Computed values

ordered SrCaSi0.25Ge0.75 (space group I4mm)
functional: HSE03
theoretical VBM–CBM gap: 0.71 eV